First-principles data

crystal	space group	system	method	remark	result
aluminum nitride	P6₃mc	ordered alloy with calcium at a site fraction x = 1/8 on the aluminum sublattice, wurtzite structure, neutral Al7CaN8 cell of symmetry Cm, in shear on (10-10) along [-12-10], other stresses relaxed	DFT (r2SCAN)	the cell distorts with no load, and only one orientation of that was followed	stored elastic energy under 21% shear deformation 114.3 meV/atom; stored elastic energy under 21.9% shear deformation 121.8 meV/atom; stored elastic energy under 22.8% shear deformation 129.3 meV/atom; stored elastic energy under 24.5% shear deformation 140.1 meV/atom
InP	F-43m	in shear on (111) along [-1-12], other stresses relaxed	DFT (r2SCAN)	-	stored elastic energy under 1.4% shear deformation 0.4 meV/atom; stored elastic energy under 3.5% shear deformation 2.7 meV/atom; stored elastic energy under 7% shear deformation 11.3 meV/atom; stored elastic energy under 10.5% shear deformation 26.1 meV/atom; stored elastic energy under 14% shear deformation 47.6 meV/atom; stored elastic energy under 17.5% shear deformation 76.0 meV/atom
silicon	Fd-3m	ordered alloy with arsenic at a site fraction x = 1/32 on the silicon sublattice, neutral Si31As cell of symmetry I-43m, in tension along [111], other stresses relaxed	DFT (r2SCAN)	run without spin, though a magnetic state lies lower at the highest stress	stored elastic energy at 15% elongation 202.3 meV/atom; stored elastic energy at 17.5% elongation 259.0 meV/atom; stored elastic energy at 18.2% elongation 274.1 meV/atom; stored elastic energy at 18.8% elongation 287.5 meV/atom; stored elastic energy at 19.4% elongation 301.7 meV/atom; stored elastic energy at 20% elongation 315.2 meV/atom
lanthana	P-3m1	A-type structure, in tension along [10-10], other stresses relaxed	DFT (r2SCAN)	-	stored elastic energy at 26.2% elongation 184.1 meV/atom; stored elastic energy at 27.5% elongation 196.0 meV/atom
boron nitride	F-43m	in shear on (111) along [11-2], other stresses relaxed	DFT (r2SCAN)	-	stored elastic energy under 21% shear deformation 242.8 meV/atom; stored elastic energy under 24.5% shear deformation 318.2 meV/atom; stored elastic energy under 28% shear deformation 399.3 meV/atom; stored elastic energy under 30.6% shear deformation 463.8 meV/atom; stored elastic energy under 31.5% shear deformation 483.2 meV/atom; stored elastic energy under 32.4% shear deformation 500.3 meV/atom
germanium	Fd-3m	in tension along [110], other stresses relaxed	DFT (r2SCAN)	-	stored elastic energy at 15% elongation 153.2 meV/atom; stored elastic energy at 17.5% elongation 195.4 meV/atom; stored elastic energy at 20% elongation 238.7 meV/atom; stored elastic energy at 22.5% elongation 281.0 meV/atom; stored elastic energy at 25% elongation 322.4 meV/atom; stored elastic energy at 27.5% elongation 363.1 meV/atom
gallium arsenide	F-43m	ordered alloy with cadmium at a site fraction x = 1/8 on the gallium sublattice, neutral Ga7CdAs8 cell of symmetry F-43m, in tension along [111], other stresses relaxed	DFT (r2SCAN)	-	stored elastic energy at 1% elongation 0.7 meV/atom; stored elastic energy at 2.5% elongation 4.5 meV/atom; stored elastic energy at 5% elongation 17.8 meV/atom; stored elastic energy at 7.5% elongation 39.3 meV/atom; stored elastic energy at 10% elongation 68.9 meV/atom; stored elastic energy at 12.5% elongation 104.6 meV/atom
tantalum	Im-3m	in uniaxial strain normal to (100), lateral lattice held	DFT (r2SCAN)	past the first instability in r2SCAN	stored elastic energy at 57% elongation 1830.7 meV/atom; stored elastic energy at 60% elongation 1950.2 meV/atom; stored elastic energy at 63% elongation 2069.2 meV/atom; stored elastic energy at 66% elongation 2187.8 meV/atom; stored elastic energy at 69% elongation 2306.1 meV/atom